First-principles data

Task: estimate the ωB97X-D3(BJ) result for gaseous RuI⁺ (quintet, cation of: ruthenium monoiodide).
Answer: Hirshfeld charge of the ruthenium atom 0.81 e, Hirshfeld charge of the iodine atom 0.19 e, Hirshfeld spin on Ru 3.35 and Hirshfeld spin on I 0.65

Task: estimate the ωB97X-D3(BJ) result for gaseous Ru(EtCp)Et(CO)2 (name: dicarbonyl(ethyl)(ethylcyclopentadienyl)ruthenium).
Answer: Hirshfeld charge of the ruthenium atom 0.33 e, Hirshfeld charge on the EtCp ligand -0.01 e, ethyl ligand charge (Hirshfeld) -0.18 e and Hirshfeld charge on each CO ligand -0.07 e